DFT results

sapphire (Al$_2$O$_3$), Ge$_\text{Al}$-Ca$_\text{Al}$, charge +2, spin 1, about C1 symmetry, nucleus: O with 4 Al at 1.87 to 2.19 Å and 1 O at 2.14 Å, with the most spin; r2SCAN on HSE06 geometries; ¹⁷O quadrupole coupling constant -7.90 MHz; integrated spin magnetization in the atom's Voronoi volume 0.475 electrons
ferroelectric orthorhombic HfO$_2$, Y$_\text{Hf}$-C$_\text{O}$, charge 0, spin 1/2, on the O site with 4 Hf at a mean 2.18 Å, about C1 symmetry, nucleus: O with 2 Hf at 1.99 to 2.11 Å and 1 Y at 2.26 Å, 2.62 Å from the atom with the most spin; r2SCAN on HSE06 geometries (remark: the electron may be partly the host's own); ¹⁷O quadrupole coupling constant 1.12 MHz; integrated spin magnetization in the atom's Voronoi volume 0.038 electrons
HfZrO$_4$ (space group Pc, #7), Si$_\text{Hf}$-Si$_\text{Hf}$, polar orthorhombic phase, Hf and Zr in alternate (001) planes, charge -1, spin 1/2, about C1 symmetry, nucleus: O with 1 Si at 1.67 Å and 2 Zr at 2.19 to 2.38 Å, 2.38 Å from the atom with the most spin; r2SCAN on HSE06 geometries (remark: this charge is never the stable one); ¹⁷O quadrupole coupling constant -3.49 MHz; integrated spin magnetization in the atom's Voronoi volume 0.043 electrons